DFT results

We ran GGA-PBEsol on Pb2ZrSnO6 (P4mm) and found that its formation energy is -2.0 eV atom⁻¹.